Computed values

| Formula | Symmetry | Functional | Density [g/cm³] | Energy above competing phases [meV/atom] | Cohesive energy [eV/atom] | States at Fermi level [per eV per atom] |
|---|---|---|---|---|---|---|
| Y2MgSn2 | P4/mbm | DFT (r2SCAN) | 5.52 | 14 | 4.03 | 0.30 |